Calculated properties

Crystal & Space group & Case & Functional & Ionization energy [eV] \\
\hline
Hf3Zr2S8Te2 & No. 8 & two-dimensional structure, 2 layers thick & r2SCAN+D3(BJ) & 5.31 \\
LaCrS3 & No. 62 & (001) surface plane, t_film = 6.5 Å & optB88-vdW & 4.67 \\
Rb2NaIrBr6 & No. 164 & (10-10) surface plane, t_film = 19.1 Å & GGA-PBEsol & 4.80 \\
AgHg2AlS4 & No. 121 & (100) surface plane, t_film = 8.6 Å & HSE06 hybrid DFT & 6.92 \\
MgHg2Zn2Te5 & No. 119 & (100) surface plane, t_film = 4.5 Å & HSE06 hybrid DFT & 5.56 \\
CaGaI3 & No. 12 & (110) surface plane, t_film = 12.9 Å & HSEsol & 6.39 \\
LiAuS2 & C2/m & (010) surface, 12.4 Å film & BEEF-vdW & 5.14 \\
KLiMnCl6 & No. 149 & (11-20) surface plane, t_film = 6.2 Å & GGA-PBEsol & 7.21 \\
InBiS2 & No. 12 & (010) surface plane, t_film = 3.7 Å & GGA-PBEsol & 5.34 \\
In4GaP4Sb & Imm2 & (100) surface, 8.4 Å film & HSE06 hybrid DFT & 4.94 \\
NdAsO4 & No. 88 & (001) surface plane, t_film = 5.7 Å & SCAN+rVV10 & 7.13 \\
Tl2Te3 & C2/c & (010) surface, 9.7 Å film & HSE06 hybrid DFT & 4.93 \\
In4AlP2Sb3 & No. 44 & (010) surface plane, t_film = 8.8 Å & HSE06 hybrid DFT & 4.85 \\
ZnSeF & C2 & (100) surface, 17.0 Å film & GGA-PBEsol & 5.79 \\
MgCN2 & Pnma & (010) surface, 4.9 Å film & HSE06 hybrid DFT & 5.89 \\
MgBi2O4 & No. 12 & (010) surface plane, t_film = 8.4 Å & GGA-PBEsol & 5.16 \\